TaNi3 [Pm-3m]; PET-OMat-S (machine-learned potential); B_0 214 GPa
RbKH2I4 [I4, tetragonal]; MACE-MPA-0 (machine-learned potential); B_0 9 GPa